First-principles data

Task: estimate the hybrid DFT (HSE06) result for H interstitial adjacent to the In-terminated InP(001)/Al₂O₃ interface (4.4 Å into the amorphous Al2O3 from interface 1, the upper cation-terminated (001) face of InP against Al2O3, bonded to 1 O at charge +1, bonded to 2 Al at charge -1) (remark: one site in one model; one charge is only metastable; its depth differs with its charge; this method missed its lab check).
Answer: +1/0 trap level above the InP valence band edge 4.43 eV, thermodynamic transition level (+1/0), energy below the conduction band edge of InP -3.11 eV, defect level (+1/0) above EV of a-Al₂O₃ 5.95 eV, trap depth below the conduction band of amorphous Al₂O₃, +1/0 transition -0.51 eV, +1/-1 trap level above the InP valence band edge 2.52 eV and thermodynamic transition level (+1/-1), energy below the conduction band edge of InP -1.20 eV